DFT results

We ran rev-vdW-DF2 on the elementary step cyclo[C(O)CCHCHCHCH]* → cyclo[CCCHCHCHCH]* + O* on the Ir(100) surface and found that its stretched O-C bond length in the TS geometry (bond breaking) is 1.85 angstrom, its abs(ν_imag) at the TS, rigid slab is 418 cm⁻¹, its net charge on the adsorbate at the saddle point (Bader partitioning) is -0.79 e and its ZPE correction to Ea,fwd is -0.05 eV.